First-principles data

## Co(CH₂CHCH₂)(CO)₃* → Co(CH₂CHCH)(CO)₃* + H* on Cl-precovered, Si-terminated CoSi₂(111) (8.1 Cl/nm²), slab cell with a surface area of 1.49 nm²
RPBE//rev-vdW-DF2 results
remark: the barrier may be too high, as the path starts above the reactants' lowest state; the layer rearranges into a higher form than its reference, and a lower one may exist; it binds differently on the clean surface
ΔΔE_TS (covered − clean, each vs. gas phase): 2.33 eV

## reaction Rh(MeCp)* → Rh(cyclo[C(CH2)CHCHCHCH])* + H* on Rh(100)
RPBE//rev-vdW-DF2 results
remark: a ligand is bound by another atom than usual; an adsorbate's ring lies on the surface, and has nearly left its metal; the barrier may be too low, as DFT didn't follow the whole path
activation energy (E_a) relative to the adsorbed reactant state: 0.55 eV

## step in which adsorbed Ru(C₂H₅)F₄ and adsorbed H react to give adsorbed RuF₄ and adsorbed C₂H₆ on Al/Ru-terminated RuAl(110)
harmonic transition-state theory on rev-vdW-DF2 results
remark: this method missed its lab check on barriers; only an estimate, as no saddle converged
log10 k_fwd (s⁻¹ per site, unit coverages) at 200 °C: -6.9
log10 k_fwd (s⁻¹ per site, unit coverages) at 300 °C: -3.2
log10 k_fwd (s⁻¹ per site, unit coverages) at 400 °C: -0.6
lg(k_rev/s⁻¹) at 300 °C, site-normalised, unit coverages: -5.2

## interstitial H in a non-crystalline In-Ga-Sn mixed oxide (In:Ga:Sn = 4:1:1 by moles of metal), mean across samples
HISS + transition-state theory with r2SCAN prefactors results
remark: a learned potential made the glass; the activation energy is too high, to judge by measurements on In-Ga-Zn oxides
defect diffusivity at 100 °C in charge state +1, as log10(D in cm²/s): -20.7
defect diffusivity at 200 °C in charge state +1, as log10(D in cm²/s): -16.6
defect diffusivity at 300 °C in charge state +1, as log10(D in cm²/s): -14.0
defect diffusivity at 400 °C in charge state +1, as log10(D in cm²/s): -12.1

## zinc-blende GaAs [F-43m], Fe on Ga's site, in its lowest form at each charge
DD-r2SCAN results
(0/−1) defect level above the top of the valence band: 0.57 eV
rate of change with pressure of E_T − E_V for the (0/-1) level: 1 meV/GPa
pressure coefficient of E_C − ε(0/-1): 112 meV/GPa
observed: GaAs (F-43m): defect level above the valence band 0.52 eV (for Fe, acceptor, deep)

## interstitial H near the interface of SiO2 on Si(001) (model 2), 1.2 Å into the Si from interface 1, bonded to 2 Si at charge +1, bonded to 1 O at charge -1
HSE06 results
remark: one site in one model; the H stays a proton, with its electrons on the stack's own atoms; this method missed its lab check
thermodynamic charge-state transition energy (0/-1) from the top of the silicon valence band: 0.83 eV
trap depth below the Si conduction band, 0/-1 transition: 0.30 eV
(0/-1) charge transition level above the VBM of amorphous SiO₂: 4.59 eV
energy from the 0/-1 transition level up to the amorphous SiO₂ CBM: 2.88 eV

## In-Zn-O in the amorphous phase (In:Zn at. ratio 1:3), metal with a share of the trapped electrons at an O vacancy (charge 0)
HSE06 ΔSCF on r2SCAN geometries results
remark: not checked against measurements; a learned potential made the glass; most sites may ionize in a larger cell; some sites include a lasting rearrangement of the glass
average In 3d binding energy shift of the 5 In atoms coordinated by 5 O, with respect to the In average in the defect-free film: -0.41 eV

## the reaction Hf(HF)NF3* → HfNF3* + HF* on Hf/N-terminated HfN(100)
rev-vdW-DF2 results
remark: this method missed its lab check; freeing the products takes more than this barrier; a reactant or product has no intact minimum
activation energy (E_a) relative to the adsorbed reactant state: 0.45 eV

## a Ge dangling bond (backed by two Si and one Ge) near the interface of SiO2 on relaxed Si0.5Ge0.5(001), 1.4 Å into the Si0.5Ge0.5 from interface 1, total charge 0, reaction: Ge-Cl + H2O → Ge-OH + HCl
HSE06 results
remark: one path at one site in one model; more than one step, with one saddle converged; not checked against measurements
energy of the transition state with respect to a lone neutral passivated site and a free H₂O molecule: 1.16 eV

## amorphous In-Zn oxide (In:Zn = 2:1), O atom (bonded to 3 In; 1.83 Å from the defect) at an O vacancy holding two H (charge +2; as one H on metal and a hydroxyl; the missing O was bonded to 4 In; nearest metals In at 1.9 Å, In at 2.0 Å, In at 2.4 Å, In at 2.6 Å and In at 3.3 Å)
r²SCAN results
remark: not checked against measurements; a learned potential made the glass; includes a lasting rearrangement of the glass; without the cell's charged background, about 0.2 eV higher per unit of positive charge; with the core hole its sign may differ
initial-state chemical shift of the O 1s binding energy from its mean in the defect-free film: 0.34 eV
change in the atom's initial-state O 1s binding energy on introducing the defect: 0.25 eV

## α-cristobalite SiO2(101) with 4.9 single silanols per nm², C atom (bonded to 3 H and C; one of 6 alike) of intact adsorbed Al(NEt2)3, coverage 0.61 per nm²
r2SCAN ΔSCF on r2SCAN+rVV10 geometries results
remark: its lab check passed, but had no case like this; at best metastable, as a reacted form is lower
BE(C 1s) relative to E_vac of the surface prior to adsorption (single-line experimental calibration): 289.93 eV

## InP, In on the P site, total magnetic moment 1 μB for q = -1 and 0 μB for q = -2
HISS results
remark: such values missed their lab check
PL FWHM (0 K, hole capture, initial charge -2): 0.16 eV